Within r²SCAN and r²SCAN+rVV10, monoclinic SSe2Sr6Te3 [C2/m, monoclinic] is found to have an electronic permittivity of 5.05, an ionic permittivity of 5.45, a refractive index of 2.25, a birefringence of 0.010, a reflectance below the gap of 0.148 and an electronic polarisability of 54.3 Å³ per formula unit.